When Mo₄S₂Te₃Se₃ in Pm, #6 is calculated with rVV10, the mean atomic volume is 22.5 A^3/atom.

When V₃P in Pm3̄n, #223 is calculated with PBEsol, the mean atomic volume is 11.9 A^3/atom.

We ran PBEsol on Zr₄AsN₃ in Pm3̄m, #221 and found that its mean atomic volume is 14.0 A^3/atom.

We ran r2SCAN on Al₂InPAs₂ in C2/m, #12 and found that its mean atomic volume is 19.0 A^3/atom.

We ran optB86b-vdW on TiTaNi2Al4 in Pmm2 and found that its mean atomic volume is 14.4 A^3/atom.

We ran PBEsol on SnHgLa₄AgMg in Pmmm, #47 and found that its mean atomic volume is 28.4 A^3/atom.

When PbSrGeSe₄ in Ama2, #40 is calculated with r2SCAN, the mean atomic volume is 29.2 A^3/atom.

We ran PBEsol on Ag₄Au₅Ge in P4/mmm, #123 and found that its mean atomic volume is 17.0 A^3/atom.

When Al3Sb2As in Cmcm is calculated with LDA, the mean atomic volume is 21.2 A^3/atom.

We ran HSE06 on MnPt₂Fe in Cmmm, #65 and found that its mean atomic volume is 14.9 A^3/atom.

When Zn₄Au₄La₂MgLi in C2/m, #12 is calculated with r2SCAN, the mean atomic volume is 20.1 A^3/atom.

We ran HSE06 on In₃AlFe₆Si₆ in P1, #1 and found that its mean atomic volume is 13.1 A^3/atom.